{"formula": "YPd15Bi4", "sg": "P4/mmm", "xc": "r2SCAN", "states at the Fermi level per eV per atom of its element (Y 4d)": 0.25, "states at the Fermi level per eV per atom of its element (Pd 4d)": 0.42, "states at the Fermi level per eV per atom of its element (Bi 6s)": 0.047, "states at the Fermi level per eV per atom of its element (Bi 6p)": 0.85}
{"formula": "tetragonal Mn2DySi2", "sg": "I4/mmm", "xc": "r2SCAN", "states at the Fermi level per eV per atom of its element (Dy 5d)": 0.31, "states at the Fermi level per eV per atom of its element (Mn 3d)": 0.59, "states at the Fermi level per eV per atom of its element (Si 3p)": 0.10}
{"formula": "tetragonal IrRhSr2Si2", "sg": "P-4m2", "xc": "r²SCAN+rVV10", "states at the Fermi level per eV per atom of its element (Sr 4d)": 0.59, "states at the Fermi level per eV per atom of its element (Rh 4d)": 0.23, "states at the Fermi level per eV per atom of its element (Ir 5d)": 0.24, "states at the Fermi level per eV per atom of its element (Si 3p)": 0.24}
{"formula": "rhombohedral Al9Ni3Er", "sg": "R32", "xc": "r2SCAN", "states at the Fermi level per eV per atom of its element (Er 5d)": 0.39, "states at the Fermi level per eV per atom of its element (Ni 3d)": 0.15, "states at the Fermi level per eV per atom of its element (Al 3p)": 0.12}
{"formula": "monoclinic Rh2Zr3Sc2", "sg": "C2/m", "xc": "r2SCAN", "states at the Fermi level per eV per atom of its element (Sc 3d)": 1.06, "states at the Fermi level per eV per atom of its element (Zr 4d)": 1.10, "states at the Fermi level per eV per atom of its element (Rh 4d)": 0.37}
{"formula": "orthorhombic InNiY", "sg": "Pnma", "xc": "r2SCAN", "states at the Fermi level per eV per atom of its element (Y 4d)": 0.61, "states at the Fermi level per eV per atom of its element (Ni 3d)": 0.39, "states at the Fermi level per eV per atom of its element (In 5s)": 0.035, "states at the Fermi level per eV per atom of its element (In 5p)": 0.50}
{"formula": "tetragonal iron distannide", "sg": "I4/mcm", "xc": "r2SCAN", "states at the Fermi level per eV per atom of its element (Fe 3d)": 0.25, "states at the Fermi level per eV per atom of its element (Sn 5s)": 0.039, "states at the Fermi level per eV per atom of its element (Sn 5p)": 0.10}
{"formula": "monoclinic PtLa6Se3S2", "sg": "C2/m", "xc": "r²SCAN+rVV10", "states at the Fermi level per eV per atom of its element (La 5d)": 0.70, "states at the Fermi level per eV per atom of its element (La 4f)": 0.12, "states at the Fermi level per eV per atom of its element (Pt 5d)": 0.091, "states at the Fermi level per eV per atom of its element (Se 4p)": 0.072, "states at the Fermi level per eV per atom of its element (S 3p)": 0.045}